Calculations on LaCu₄In in F4̄3m, #216 with DFT (r2SCAN) (remark: without LO-TO splitting) yield an ω_max(Γ) of 215 cm⁻¹.
Calculations on AgAl4Si in R-3m with PET-OMat-S (machine-learned potential) (remark: without LO-TO splitting) yield an ω_max(Γ) of 324 cm⁻¹.